## Sn at the Σ5 (210)[001] symmetric tilt grain boundary in fcc Ir, 1.21 solute atoms per nm²
r²SCAN results
remark: this method missed its lab check
min. E_seg, E(most stable segregation site) − E(most stable site in bulk Ir): -1.01 eV